With rev-vdW-DF2, we obtain for MoVS4 (P-6m2) a net magnetic moment μ of 0.12 Bohr magnetons per atom.
With LDA, we obtain for Mn3SnN (R-3m) (+2.4% biaxial strain in the (0001) plane) a net magnetic moment μ of 0.00 Bohr magnetons per atom. Experiment gives unstrained Mn3SnN (perovskite, Pm-3m) a saturation moment per atom of 0.396 μB (ferromagnetic, per Mn atom).